At the r2SCAN level, a thin (110)-oriented layer of MnPt2Al (thickness ≈ 12 Å, In substituted for the outermost Al) shows a DOS near EF (about ±0.2 eV) of 0.324 states/eV per atom, a spin polarization around the Fermi energy of -4.48 % and a largest on-site spin moment of 4.411 μ_B.
According to PBEsol, the (100) face of LaOsGe3 (space group I4mm, tetragonal) (d_slab = 4.4 Å) has a DOS near EF (about ±0.2 eV) of 0.557 states/eV per atom.
At the optPBE-vdW level, the (010) face of CaMg5Sn6 (space group C2/m, monoclinic) (d_slab = 21.5 Å) shows a DOS near EF (about ±0.2 eV) of 0.463 states/eV per atom.
According to HSE06, the (010) surface of Ti2Nb2CN3 (space group C2/m) (4.6 Å film) has a DOS near EF (about ±0.2 eV) of 0.365 states/eV per atom.
At the HSE06 level, a thin (010)-oriented layer of ScZrZn2 (roughly 14 Å in thickness, a {110} face of the cubic parent, outermost scandium substituted with yttrium) shows a DOS near EF (about ±0.2 eV) of 0.540 states/eV per atom.
According to PBEsol, the (110) face of Y2CoAg (space group P4/mmm, tetragonal) (d_slab = 9.5 Å) (remark: doubtful) has a DOS near EF (about ±0.2 eV) of 0.714 states/eV per atom.
At the HSE06 level, the (010) face of Sr2PdIn2 (space group C2/m, monoclinic) (d_slab = 8.8 Å) shows a DOS near EF (about ±0.2 eV) of 0.529 states/eV per atom.
According to LDA, a thin (0001)-oriented layer of Rh2Co (roughly 13 Å in thickness, a {111} face of the cubic parent, outermost rhodium substituted with silver) has a DOS near EF (about ±0.2 eV) of 1.113 states/eV per atom, a spin polarization around the Fermi energy of -21.92 % and a largest on-site spin moment of 1.746 μ_B.